Computed values

Q: What does optB88-vdW//rev-vdW-DF2 give for O2(ads) → 2 O(ads) on Ru(10-15) covered with 5.9 C2H5 nm⁻² (1.35 nm² cell) (remark: the same calculation in rev-vdW-DF2 missed its lab check on clean surfaces' barriers; the layer has a lower arrangement that the search missed; the layer rearranges into a higher form than its reference, and a lower one may exist; the search may have missed a lower arrangement of the layer)?
A: The change in apparent activation energy relative to the clean surface, both measured from the gas phase is 0.84 eV.